{"compound": "NbRh2Al", "space_group": "P4/mmm", "method": "PET-OMat-S (machine-learned potential)", "shear modulus (Hill average) [GPa]": 99.36, "Young's modulus (Hill average) [GPa]": 256.6, "elastic constant C11 [GPa]": 351.0, "elastic constant C12 [GPa]": 110.9, "elastic constant C13 [GPa]": 150.7, "elastic constant C33 [GPa]": 317.7}
{"compound": "Fe3Al2Si3", "space_group": "P-1", "system": "silicon-site antimony (6-fold site), 1 in every 12 substituted", "method": "r2SCAN meta-GGA", "remark": "doubtful", "net spin moment of the cell [μB]": 1, "largest spin moment on one atom [μB]": 1.002}
{"compound": "Ta2NbN3", "space_group": "P63/mmc", "system": "neutral missing tantalum atom, cell size N_atoms = 48", "method": "TM", "density of states within about 0.4 eV of the Fermi level [states/eV per atom]": 0.307}
{"compound": "Pt5GaAs", "space_group": "P4/mmm", "system": "neutral antisite platinum on the arsenic sublattice, relative to the pure elements, supercell of 28 atoms", "method": "r2SCAN+D3(BJ)-ATM", "defect formation energy [eV]": 2.10}
{"compound": "Ti4IrCu", "system": "(110) film, about 8 Å thick, with Ag for the outermost Cu", "method": "GGA-PBEsol", "work function [eV]": 4.26}
{"compound": "TaW3S4Se4", "space_group": "Pmm2", "system": "selenium-site antimony (next to 3 W), 1 in every 8 substituted", "method": "LAK", "density of states within about 0.4 eV of the Fermi level [states/eV per atom]": 0.414}
{"compound": "KBrF6", "space_group": "R-3m", "method": "HISS+SOC", "calculated band gap [eV]": 5.52}
{"compound": "Mg4Pd2Ag3", "space_group": "P-3m1", "system": "(10-10) surface, 11.7 Å film", "method": "HSE06 hybrid DFT", "remark": "doubtful: it includes the strain energy of another functional's geometry", "surface energy [J/m2]": 1.12}
{"compound": "Mn2CoCu3Ni2", "space_group": "Fmmm", "method": "GGA-PBEsol", "energy of formation [eV/atom]": 0.05}
{"compound": "FeCo4Ga3", "space_group": "P4/mmm", "method": "r2SCAN meta-GGA", "density of states within about 0.4 eV of the Fermi level [states/eV per atom]": 0.383, "largest spin moment on one atom [μB]": 3.055}
{"compound": "Nb2WS6", "space_group": "C2/m", "system": "sheet, 2 layers", "method": "r2SCAN+D3(BJ)", "cleavage energy [J/m2]": 0.48}
{"compound": "Hf2TaS4Se2", "space_group": "P-3m1", "system": "P substituting for S (site 2 of 2), 1 in 16", "method": "DFT-LDA", "density of states within about 0.4 eV of the Fermi level [states/eV per atom]": 0.284}
{"compound": "GaN", "system": "gallium-site beryllium, 1 in every 18 substituted", "observed": "undoped GaN (wurtzite, P63mc): band gap 3.42 eV", "method": "r2SCAN+rVV10", "calculated widest gap near the Fermi level [eV]": 2.526, "calculated gap between filled and empty levels [eV]": 0.000}
{"compound": "Zr3Ni2PdAl3", "space_group": "P-62m", "method": "r2SCAN meta-GGA", "density [g/cm³]": 6.468, "mean distance to the nearest neighbour [Å]": 2.622, "lattice constant a [Å]": 6.971, "lattice constant c [Å]": 3.528, "mean distance from Ni to its 9 nearest neighbours [Å]": 2.701}
{"compound": "Ta2Co", "space_group": "I4/mcm", "system": "tantalum-site hafnium, 1 in every 16 substituted", "method": "rev-vdW-DF2", "remark": "doubtful: it includes the strain energy of another functional's geometry", "substitution energy [eV]": -0.02}
{"compound": "MnGe2 (101) surface", "space_group": "I4/mcm", "system": "t_film = 13.2 Å", "method": "optB86b-vdW", "density of states within about 0.2 eV of the Fermi level [states/eV per atom]": 0.648, "spin polarisation near the Fermi level [%]": -18.16, "largest spin moment on one atom [μB]": 2.747}